DFT results

The (1 0 0) face of Br2 Ca2 O1 in Pnma was studied in r2SCAN meta-GGA, where its surface energy equals 0.23 J/m². The (0 1 0) face of α-Y₂Si₂O₇ was studied in r2SCAN meta-GGA, where its surface energy equals 0.97 J/m². Within r2SCAN meta-GGA, the (105) surface of Sc5As4S in Immm is found to have a surface energy of 0.70 J/m². Within r2SCAN meta-GGA, the (201) surface of PtSbAs in P213 is found to have a surface energy of 1.31 J/m². The (010) surface of Sc3ZnAl7Ge in Pmmm was studied in r2SCAN meta-GGA, where its surface energy equals 1.28 J/m². The (0 0 1) face of I1 Po5 Te4 in C2/m was studied in r2SCAN+rVV10, where its surface energy equals 0.29 J/m². Within r2SCAN+rVV10, the (1 1 2) face of Pb2 S3 in C2/m (remark: perhaps lowered by a distortion) is found to have a surface energy of 0.30 J/m². Within r2SCAN+rVV10, the (3 1 1) face of spinel MgRh₂O₄ is found to have a surface energy of 2.16 J/m². The (1 0 1) face of O11 V4 Zn1 in C2/m was studied in r2SCAN meta-GGA, where its surface energy equals 0.37 J/m². Within r2SCAN+rVV10, the (1 1 1̄) face of ordered Cs₂Te₁.₅S₁.₅ in P1 is found to have a surface energy of 0.27 J/m². Within r2SCAN+rVV10, the (1 0 1) face of Bi2 Co3 Cu1 Sn1 Zr3 in Imm2 (spin polarization neglected) (remark: may be polar) is found to have a surface energy of 1.80 J/m². Within r2SCAN meta-GGA, the (2 0 1) face of Li1 Na1 Sb1 Tl1 in P4/nmm (remark: perhaps lowered by a distortion) is found to have a surface energy of 0.35 J/m². The (0 0 1) face of Ag5 In12 Sn1 in I422 was studied in r2SCAN meta-GGA, where its surface energy equals 0.50 J/m². The (1 1 2) face of Ca3 O8 Ta2 in I4₁/a was studied in r2SCAN meta-GGA, where its surface energy equals 0.99 J/m². Within r2SCAN+rVV10, the (0 0 1) face of (C₂H₆)(CH₄)(HCl)₂(PClF₂) in P1 (remark: perhaps lowered by a distortion) is found to have a surface energy of 0.07 J/m². Within r2SCAN meta-GGA, the (1 1 0) face of La4 O19 Rh6 in I23 is found to have a surface energy of 1.19 J/m². The (2 1 1) face of Ag1 Hf3 in Pm3̄m was studied in r2SCAN meta-GGA, where its surface energy equals 1.90 J/m². The (0001) face of C3 P1 Ta4 in P6₃/mmc was studied in r2SCAN+rVV10, where its surface energy equals 2.39 J/m². Within r2SCAN meta-GGA, the (111) surface of Zr5Mo in C2/m is found to have a surface energy of 1.80 J/m². The (1 0 1) face of O3 W1 in I4̄2d was studied in r2SCAN+U, where its surface energy equals 0.67 J/m². Within r2SCAN meta-GGA, the (01-11) surface of LuCuZnAsP in P3m1 is found to have a surface energy of 0.65 J/m². The (2 1 1) face of Mg1 Pd1 Sn1 in F4̄3m was studied in DFT (PBEsol), where its surface energy equals 1.11 J/m². Within r2SCAN+rVV10, the (1 0 0) face of Ba3 S1 Sn1 in Pnma is found to have a surface energy of 0.53 J/m². The (2 1 1) face of Ag1 Sc1 Se2 in I4₁/amd was studied in r2SCAN meta-GGA (remark: perhaps lowered by a distortion), where its surface energy equals 0.41 J/m².